Calculated properties

| crystal | case | theory | remark | result |
|---|---|---|---|---|
| gas-phase protolysis Sc(Me-amd)3 + H2O2 → Sc(Me-amd)2(OOH) + HMe-amd | HMe-amd: N,N'-dimethylacetamidine, Me-amd: N,N'-dimethylacetamidinate | transition-state theory with Eckart tunneling on ωB97M-V//ωB97X-D3(BJ) | this method missed its lab check on rates; overstated, as the saddle lies below the reactants | log10(k∞/k_coll) at 100 °C -0.1; log10(k∞/k_coll) at 200 °C -0.9; log10(k∞/k_coll) at 300 °C -1.8; log10(k∞/k_coll) at 400 °C -2.5 |
| HCN adsorbed on Si-terminated tetragonal WSi2(112) precovered with 14.5 Si per nm² | 1.24 nm² cell | RPBE//rev-vdW-DF2 | the same calculation in rev-vdW-DF2 missed its lab check on clean surfaces; an adsorbed state may be short-lived; the search may have missed a lower arrangement of the layer | surface binding energy of the adsorbate, Eb (negative if bound) -1.12 eV |